First-principles data

| Formula | Space group | Functional | Result |
|---|---|---|---|
| Al$_{2}$IrNTi$_{3}$ | Fd-3m | r2SCAN | electrons per atom (filled shells, Ti 3d) 2.8; band centre from the Fermi level (filled shells, Ti 3d) -2.00 eV; electrons per atom (filled shells, Ir 5d) 8.1; band centre from the Fermi level (filled shells, Ir 5d) -3.49 eV; electrons per atom (filled shells, Al 3p) 2.4; band centre from the Fermi level (filled shells, Al 3p) -3.41 eV |
| As$_{3}$BaRh$_{5}$ | Cmcm | r2SCAN | electrons per atom (filled shells, As 4p) 3.5; band centre from the Fermi level (filled shells, As 4p) -4.47 eV |
| N$_{6}$Pm$_{3}$PrSm$_{2}$ | C2/m | r2SCAN | electrons per atom (filled shells, Pr 5d) 1.5; band centre from the valence band top (filled shells, Pr 5d) -1.81 eV; electrons per atom (filled shells, Pm 5d) 1.5; band centre from the valence band top (filled shells, Pm 5d) -1.78 eV; electrons per atom (filled shells, Sm 5d) 1.5; band centre from the valence band top (filled shells, Sm 5d) -1.77 eV |
| Mg3InGa3 | C2/m | r2SCAN | electrons per atom (filled shells, In 5s) 1.2; band centre from the Fermi level (filled shells, In 5s) -5.99 eV; electrons per atom (filled shells, In 5p) 2.5; band centre from the Fermi level (filled shells, In 5p) -3.29 eV; electrons per atom (filled shells, Ga 4s) 1.4; band centre from the Fermi level (filled shells, Ga 4s) -5.93 eV |